Calculated properties

ThAu2Cd (Fm-3m); DFT-r2SCAN; ΔH_f: -0.64 eV atom⁻¹